Simulation summary

Task: estimate the PBE result for hexagonal GaN.
Answer: ε(0) 10.9
Experiment gives it a static permittivity of 8.9 (300 K).

Q: What does PBE give for alpha-PbO2-type SiO2?
A: The ε(0) is 11.6.
In the lab, SiO2 (phase not stated) shows a static permittivity of 3.9.

Q: What does PBEsol give for Ba2ZrPbO6 (I4/m) (+1.6% biaxial strain in the (001) plane, other dimensions held)?
A: The ε(0) is 41.1.

Task: estimate the LDA result for w-AlN.
Answer: ε(0) 8.5
When it is measured, the static permittivity is 8.7 (ceramic, at 1 MHz).

Task: estimate the PBE result for SrHfMoO6 (F-43m).
Answer: ε(0) 532.0

Q: What does PBE give for In2GaAlO6 (P-6m2, hexagonal)?
A: The ε(0) is 11.9.

Task: estimate the PBEsol result for wurtzite ZnSe (P63mc) (remark: doubtful).
Answer: ε(0) 10.0
Experimentally, ZnSe (cubic, F-43m) has a static permittivity of 9.25 (constant stress).

Task: estimate the PBE result for antifluorite Li2S (Fm-3m, cubic) (+2.4% equibiaxial strain in (110)).
Answer: ε(0) 8.3